Calculated properties

1. rhombohedral Cd₄Zn₃SeTe₆ [R3m, #160]: PBEsol+U mean electron mass 0.06 m_e
2. Cs2PbSe3 [C2/m], at 3 GPa: GLLB-SC mean electron mass 0.63 m_e
3. orthorhombic ZrSi₂O₆ [C222, #21], at 6 GPa: r²SCAN mean electron mass 0.60 m_e
4. cubic yttrium lutetium oxide (YLuO₃) [Pm3̄m, #221]: TPSS mean electron mass 0.54 m_e
5. tetragonal Na₂HCl [P4/mbm, #127]: r²SCAN mean electron mass 0.47 m_e
6. tetragonal TeSe₂ [P4₃2₁2, #96]: PBE mean electron mass 0.23 m_e
7. cubic barium strontium titanium oxide (BaSrTi₂O₆) [Fm3̄m, #225], -1% biaxial strain in the (111) plane: PBEsol mean electron mass 0.54 m_e
8. tetragonal lead zirconium oxide (Pb₃Zr₂O₇) [I4/mmm, #139]: PBE mean electron mass 0.42 m_e
9. monoclinic hafnium zirconium titanium oxide (HfZrTi₂O₈) [Pm, #6], +0.8% biaxial strain in the (001) plane: PBE+U mean electron mass 1.02 m_e
10. cubic SrSnO₃ [Pm3̄m, #221]: TASK mean electron mass 0.25 m_e
11. TiO2 [P3221], -0.8% uniaxial strain along [1-100]: PBEsol+U mean electron mass 1.41 m_e; vs measured: unstrained TiO2 (anatase, I41/amd): electron mass 1 m_e (single crystal)
12. TlPbI3 [Pm-3m]: PBE mean electron mass 0.17 m_e